Calculated properties

## tetragonal zircon BiVO4 (I41/amd), Br substituting for O, 1 in 24
DFT (PBEsol) results
substitution energy: 3.57 eV

## Ba4Ga3Ge (Pmm2, #25), neutral antisite germanium on the gallium sublattice (GeGa) (site 2 of 3), periodic cell with 32 atoms
SOGGA11 results
electronic density of states near the Fermi level (within about 0.4 eV): 0.779 states/eV per atom

## Mg4Zn4SeTe7 (Pmm2, #25)
DFT (PBEsol) results
longitudinal wave speed c_L in a polycrystal: 3.754 km/s
v_t (polycrystal): 1.882 km/s
Debye characteristic temperature from elastic data: 202.8 K

## NbPdCu4 (F-43m)
optB88-vdW results
electronic density of states near the Fermi level (within about 0.4 eV): 0.554 states/eV per atom

## Rb2TcF6 (P-3m1), neutral Tc interstitial, 27-atom cell
HSE06 hybrid DFT results
remark: doubtful: the average over energy may be far from the value at the Fermi level itself, and can even change the other way
electronic density of states near the Fermi level (within about 0.4 eV): 0.224 states/eV per atom

## Ta2WMo2S10, neutral sulfur vacancy (VS) (next to 3 Mo) in a sheet, periodic cell with 30 atoms
r2SCAN meta-GGA results
vertical height h between the lowest and highest atoms: 3.210 angstrom
average displacement of first-nearest-neighbor atoms away from the defect site: -0.010 angstrom
maximum host-atom displacement: 0.116 angstrom

## barium molybdate(VI) (BaMoO4) (C2/c, #15), calcium-on-molybdenum substitution (CaMo), 1 out of 4
rMS-RPBEl results
remark: doubtful: it includes the strain energy of another functional's geometry
substitution energy: 7.61 eV

## LiBaBiICl5 (P1, #1)
SevenNet-l3i5 (machine-learned potential) results
cell volume per atom: 32.7 Å^3/atom